First-principles data

HISS run on C substituting for O close to the interface between amorphous Al2O3 and bixbyite In2O3(001), 0.4 Å into the amorphous Al2O3 from interface 1 (remark: one site in one model; a metastable level in HSE06; includes a wider rearrangement of the stack; the same calculation in HSE06 missed its lab check) finished: transition level above valence band of bixbyite In2O3 (+5/+4) = 1.63 eV, transition level above valence band of bixbyite In2O3 (+3/+2) = 3.48 eV, transition level above valence band of bixbyite In2O3 (+2/+1) = 3.38 eV, transition level above valence band of bixbyite In2O3 (0/-1) = 3.01 eV